Calculated properties

r2SCAN gives Ar bound to the Au vacancy in AuAl2 in Fm-3m (Ar at a site neighboring 8 Al) a minimum Ar-Al distance of 2.82 angstrom and an off-centre distance of argon from the closest ideal gold site (vacated) of 1.00 angstrom.